Compound, Symmetry, Method, Energy of formation [eV/atom]
(ClO2)BF4, "Cc, No. 9", r²SCAN+rVV10, -1.7
Na3Zn2AuO6, "C2/m, No. 12", r2SCAN, -1.3
V2Mo4Ge3C3, "C2/c, No. 15", r2SCAN, -0.2
Zr9Co2P4, P4/mbm, r2SCAN, -1.0
Ti8C3P2N3, P-3m1, r2SCAN, -1.4
NaMnCrF6, "P321, No. 150", r²SCAN+U, -3.0
PaNi2H6, P6/mmm, r2SCAN, -0.3
Zr4RhPt, "Cmmm, No. 65", r2SCAN, -0.7
PbCd(SeO3)2, R-3, r2SCAN, -1.1
RbIn2NpBr6, "R3, No. 146", r²SCAN+rVV10, -1.4
V3PdCu, "I4mm, No. 107", r2SCAN, -0.1
Th5Fe19P12, C2/m, r2SCAN, -0.6
BaMnIrP2, "I-4m2, No. 119", r2SCAN, -1.0
Mo4CrSi3, "I4/mcm, No. 140", r2SCAN, -0.4
Hf4SnGe, P4/mcc, r2SCAN, -0.5
Hf6MnAu2, "Pmc2_1, No. 26", r2SCAN, -0.2
Pt12In3Sb, "P4/mmm, No. 123", r2SCAN, -0.4
Ba3Al5, "P6_3/mmc, No. 194", r2SCAN, -0.3
RbPbBeBr5, "C2/c, No. 15", r²SCAN+rVV10, -1.3
Mn4Ni15Sb, "P4/mmm, No. 123", r2SCAN, -0.2
TlAgZrTe3, P21/m, r²SCAN+rVV10, -0.7
Ba3Rh4Sb4, "Immm, No. 71", r²SCAN+rVV10, -0.8
Cu2GaSe3, "Cc, No. 9", r2SCAN, -0.5
SrCa3Zn, "Cm, No. 8", r2SCAN, -0.1